Simulation summary

| Compound | System | Theory | Remark | lg of the uptake rate on TiN(100) relative to that on Si3N4, at 150 °C |
|---|---|---|---|---|
| bare TiN(100) surface relative to an amorphous Si3N4 surface with NH2 and NH densities of 4.3 and 4.3 nm⁻² | initial uptake of bis(ethylcyclopentadienyl)ruthenium after the inhibitor trichloro(propyl)silane (100 Pa; a layer with a one-molecule gap in each cell wherever it stays), precursor at 10 Pa | transition-state theory on optB88-vdW//r²SCAN+rVV10 (no better than guessing on published processes) | r2SCAN+rVV10 missed its lab check on sticking probabilities; first steps on ideal surfaces, not a film's selectivity; one patch of a glass that a learned potential made; the slab has a lower form; this approach missed its lab check on selectivity; uptake on TiN(100) may be too low | 36.2 |